DFT results

[transition-state theory on RPBE//r2SCAN+rVV10] a-HfO2 with 6.7 F/nm², ligand transfer F* + SiHCl(CH3)2 → H* + SiFCl(CH3)2, which hands H to a top Hf atom (originally bonded to 5 F and 1 O), 1.19 nm² slab cell (remark: r2SCAN+rVV10 missed its lab check on barriers; a higher saddle may lie on the way; one patch of a glass that a learned potential made; the barrier may be largely the molecule's release from another site; the products lie above the transition state; the surface is metastable, as it has a lower form; this method's largest rise lies between other states): log10 of the rate per vacant site in s⁻¹ for barrier crossing from the gas phase, 1 Torr and 150 °C = -14.3, log10 of the rate per vacant site in s⁻¹ for barrier crossing from the gas phase, 1 Torr and 250 °C = -11.6, log10 of the rate per vacant site in s⁻¹ for barrier crossing from the gas phase, 1 Torr and 350 °C = -9.7
[transition-state theory on HSE06-D3(BJ)//r2SCAN+rVV10] α-cristobalite SiO2(101) with 4.9 F atoms per nm², etch step (*O)SiF3 + H(g) → *O• + SiHF3(g) (H• breaking the last Si-O back bond, from the Si side; once the site has reacted with 2 HF), 1.63 nm² slab cell (remark: this method missed its lab check on barriers; semilocal DFT tends to lower or remove radicals' barriers): log10 of the rate per vacant site in s⁻¹ for barrier crossing from the gas phase, 1 Torr and 25 °C = -37.5, log10 of the rate per vacant site in s⁻¹ for barrier crossing from the gas phase, 1 Torr and 250 °C = -19.3, log10 of the rate per vacant site in s⁻¹ for barrier crossing from the gas phase, 1 Torr and 600 °C = -9.7
[transition-state theory on RPBE//r2SCAN+rVV10] Si(100)-2×1 with the dangling bond of every dimer atom saturated by one F, etch step (*Si)2SiF2 + HCl(g) → (*Si)SiClF2 + *SiH (HCl breaking the Si-Si back bond; once the site has reacted with 1 F2), A_cell = 1.18 nm² (remark: r2SCAN+rVV10 missed its lab check on barriers): base-10 logarithm of the reaction rate in s⁻¹ per unoccupied site, starting from the gaseous reactant at 1 Torr and 25 °C = -28.8, base-10 logarithm of the reaction rate in s⁻¹ per unoccupied site, starting from the gaseous reactant at 1 Torr and 250 °C = -15.2, base-10 logarithm of the reaction rate in s⁻¹ per unoccupied site, starting from the gaseous reactant at 1 Torr and 600 °C = -7.8
[transition-state theory on r2SCAN+rVV10] Si(001)-(2×1) with all other surface sites capped by H, reaction SbH3(g) → SbH2* + H* (dissociative adsorption; SbH2 goes to the Ge atom and H to the Si atom) at the two atoms of one dimer (bare Si and bare Ge), in-plane supercell area 2.36 nm² (remark: this method missed its lab check on barriers): log₁₀ of the rate of crossing the barrier from the gas, per free site, in s⁻¹, at p = 1 Torr and T = 600 °C = 4.3, log₁₀ of the rate of crossing the barrier from the gas, per free site, in s⁻¹, at p = 1 Torr and T = 800 °C = 3.9, log₁₀ of the rate of crossing the barrier from the gas, per free site, in s⁻¹, at p = 1 Torr and T = 1000 °C = 3.7, common logarithm of the rate constant in s⁻¹ for the adsorbed reactant to cross the barrier at 400 °C = 9.8, common logarithm of the rate constant in s⁻¹ for the adsorbed reactant to cross the barrier at 600 °C = 10.3, common logarithm of the rate constant in s⁻¹ for the adsorbed reactant to cross the barrier at 800 °C = 10.6
[transition-state theory on r2SCAN+rVV10] beta-Si3N4 (0001) surface, 6.0 NH2/nm² + 6.0 NH/nm², reaction N-H* + SiH3(NSi2H6) → N-SiH2(NSi2H6)* + H2 (first ligand exchange), in-plane supercell area 1.50 nm² (remark: this method missed its lab check on barriers): log₁₀ of the rate of crossing the barrier from the gas, per free site, in s⁻¹, at p = 1 Torr and T = 100 °C = -9.7, log₁₀ of the rate of crossing the barrier from the gas, per free site, in s⁻¹, at p = 1 Torr and T = 200 °C = -7.9, log₁₀ of the rate of crossing the barrier from the gas, per free site, in s⁻¹, at p = 1 Torr and T = 300 °C = -6.7, log₁₀ of the rate of crossing the barrier from the gas, per free site, in s⁻¹, at p = 1 Torr and T = 400 °C = -5.9, common logarithm of the rate constant in s⁻¹ for the adsorbed reactant to cross the barrier at 100 °C = -3.2, common logarithm of the rate constant in s⁻¹ for the adsorbed reactant to cross the barrier at 200 °C = -0.2
[transition-state theory on r2SCAN+rVV10] H-terminated Ge(111) (one H per surface Ge atom), etch step (*Ge)3Ge(OH) + HF(g) → (*Ge)2GeF(OH) + *GeH (HF breaking the Ge-Ge back bond), A_cell = 1.25 nm² (remark: this method missed its lab check on barriers; a structure isn't fully relaxed): base-10 logarithm of the reaction rate in s⁻¹ per unoccupied site, starting from the gaseous reactant at 1 Torr and 25 °C = -21.7, base-10 logarithm of the reaction rate in s⁻¹ per unoccupied site, starting from the gaseous reactant at 1 Torr and 250 °C = -11.1, base-10 logarithm of the reaction rate in s⁻¹ per unoccupied site, starting from the gaseous reactant at 1 Torr and 600 °C = -5.3
[transition-state theory on RPBE//r2SCAN+rVV10] 4H-SiC(0001) with bilayer-height steps and H termination away from the reaction site, reaction H(g) + Cl* → HCl(g) (abstraction by a radical) at a surface C atom at a step's edge, with an H-terminated C neighbour, 2.62 nm² supercell (remark: r2SCAN+rVV10 missed its lab check on barriers): log₁₀ of the rate of crossing the barrier from the gas, per free site, in s⁻¹, at p = 1 Torr and T = 1100 °C = 5.4